crystal & space group & case & functional & result \\
\hline
TaPt & P4/nmm, no. 129 & (100)-plane biaxial strain: +3% & HSE06 & volume per atom 17 A^3/atom \\
NiCu$_{2}$ & P$\bar{3}$m1, no. 164 & +2.25% uniaxial deformation along [11$\bar{2}$0] & MEAM (force field) & lowest optical-branch frequency at the BZ center (negative for an imaginary mode) 101.5 cm^-1 \\